Computed values

Formula	Symmetry	Theory	Remark	Result
BaGeO3	P-1	r²SCAN + spin-orbit coupling	-	valence spin splitting 0.00 meV; valence spin splitting coefficient α 0.00 eV Å; conduction spin splitting 0.00 meV; conduction spin splitting coefficient α 0.00 eV Å
SrMn2C2	I4/mmm	r2SCAN	-	formation energy -0.08 eV per atom
Mg6IrGa2	P-62m	r2SCAN	-	resistivity times mean free path along worst axis 19.1 ×10⁻¹⁶ Ω m²
Sb3Te	R-3m	r²SCAN+rVV10	-	absorption of a small sphere in water (400 to 700 nm) 3.8 μm²/μm³; absorption of a small sphere in water (700 to 1350 nm) 0.81 μm²/μm³
K2LiNp2S6	C2/m	r²SCAN+rVV10	-	mean Bader basin volume (K) 21.7 Å³; mean Bader basin volume (Li) 4.1 Å³; mean Bader basin volume (Np) 18.6 Å³; mean Bader basin volume (S) 34.0 Å³
Ge2SiS6	Ibam	r2SCAN	-	field gradient Vzz (Ge) 1.19 ×10²¹ V/m²; field gradient's asymmetry (Ge) 0.85; quadrupole coupling size (Ge) 5.63 MHz; highest NQR line (Ge) 0.882 MHz; field gradient Vzz (Si) -0.95 ×10²¹ V/m²; field gradient's asymmetry (Si) 0.24
MnBe2	P6_3/mmc	r2SCAN	metallic, and in good metals electrons carry most of the heat	bulk over shear modulus 0.67; longitudinal sound speed 8.45 km/s; transverse sound speed 5.96 km/s; mean sound speed 6.47 km/s; Debye temperature 914 K; minimum lattice thermal conductivity 2.6 W/(m K)
CoRh4ZnGa2	P4/mmm	r2SCAN	-	permittivity at 633 nm (ε1) 1.9; permittivity at 633 nm (ε2) 26